Calculated properties

m-HfO₂, pair made of a vacancy on the O sublattice and a C-for-O substitution, 4-fold Hf-coordinated O site (mean distance 2.20 Å) and 3-fold Hf-coordinated O site (mean distance 2.08 Å), total magnetic moment 1 μB for q = -1 and 0 μB for q = -2, metastable configuration for q = -2
functional: HSE06
remark: the host also self-traps holes; such energies were too low in their lab check
vertical PL energy, valence band hole captured by the defect at q = -2: 3.98 eV

a single Fe adatom on α-cristobalite SiO2(101) with 4.9 single silanols per nm², unreacted with the surface
functional: rev-vdW-DF2
remark: the same calculation in r2SCAN+rVV10 missed its lab check
−E_ads, relative to the free atom (positive for stable adsorption): 0.66 eV